formula  system  method  remark  result
the reaction SiI* + H* → HI* + Si* on Ru/Si-terminated CsCl-type RuSi(110)  -  r²SCAN+rVV10//rev-vdW-DF2  not checked against measurements  energy of reaction with all species adsorbed separately 1.33 eV
non-crystalline SiO2 with 4.1 surface OH per nm²  reaction O-H* + O-BCl2* → (O)2BCl* + HCl (later ligand exchange; following O-H* + BCl3 → O-BCl2* + HCl; the grafted B is bonded to one O and one OH of the surface), 1.45 nm² surface cell  r²SCAN+rVV10  not checked against measurements; one patch of a glass that a learned potential made  reaction energy with products at infinite separation -0.03 eV; surface reaction energy excluding product desorption -0.30 eV; product desorption energy 0.27 eV
the reaction CCHCH2CCCHCHC* → CCH2CHC* + CCHCHC* on Ru(0001)  -  RPBE//rev-vdW-DF2  not checked against measurements  energy of reaction with all species adsorbed separately -0.54 eV
reaction Mo(CH2CHCH2)Cp(CO)2* → MoCp(CO)2* + CH2CHCH2* on Mo(110)  -  optB88-vdW//rev-vdW-DF2  this method puts whole depositions too far uphill  energy of reaction with all species adsorbed separately -1.33 eV
(10-10) face of GaN with no preadsorbed species  etch step (*N)2(*NH)GaCl → the surface without it + GaCl(g) (GaCl leaving; once the site has reacted with 1 HCl), 0.99 nm² surface cell  r²SCAN+rVV10  not checked against measurements  reaction energy ΔE with the products at infinite separation 6.64 eV; desorption energy of the gas-phase product 3.13 eV
splitting of adsorbed Ta(NH2)F into adsorbed Ta(NH2) and one fluorine adatom on the nitrogen-terminated (10-11) plane of epsilon-phase TaN  -  RPBE//rev-vdW-DF2  this method puts whole depositions too far uphill  energy of reaction with all species adsorbed separately 0.45 eV
Al–F bond cleavage in Al(N(CH3)2)3F* to give Al(N(CH3)2)3* and F* on the Al-terminated (100) surface of RuAl  -  optB88-vdW//rev-vdW-DF2  this method puts whole depositions too far uphill  energy of reaction with all species adsorbed separately 0.23 eV
the reaction Al(CH3)BrCl* → Al(CH3)Br* + Cl* on Al-terminated Al3Ti(110)  -  r²SCAN+rVV10//rev-vdW-DF2  this method puts whole depositions too far uphill  energy of reaction with all species adsorbed separately 0.21 eV
the reaction O2* → 2 O* on Ir(111) precovered with 2.9 CH2CHCH2 per nm²  1.03 nm² cell  r²SCAN+rVV10//rev-vdW-DF2  not checked against measurements  energy of reaction with all species adsorbed separately -2.53 eV
adsorbed-state conversion of Ti(NH2)Br4 into Ti(HBr)(NH)Br3 on (100)-oriented TiN with nitrogen/titanium surface termination  -  rev-vdW-DF2  this method puts whole depositions too far uphill  energy of reaction with all species adsorbed separately 1.22 eV
decomposition of adsorbed AlCp(N(CH3)2)2 to adsorbed AlCp(N(CH3)2) and adsorbed N(CH3)2 on the Al/Ir-terminated (110) surface of IrAl  -  RPBE//rev-vdW-DF2  this method puts whole depositions too far uphill  energy of reaction with all species adsorbed separately -0.09 eV
non-crystalline TiO2 with 4.1 surface OH groups per square nanometer  reaction [C5H5N]H* + Hf(NMe2)4 → [C5H5N]Hf(NMe2)3* + HNMe2 (Hf(NMe2)4 = tetrakis(dimethylamido)hafnium) at a full inhibitor layer of pyridine (bound by pyridine + H* → C5H6N*; 1.4 per nm²), 1.46 nm² supercell  rev-vdW-DF2//r²SCAN+rVV10  not checked against measurements; one patch of a glass that a learned potential made; the reference layer relaxed to a lower form  E(adsorbed products) − E(separated reactants) -1.47 eV; net reaction energy with reactants and products at infinite separation -1.11 eV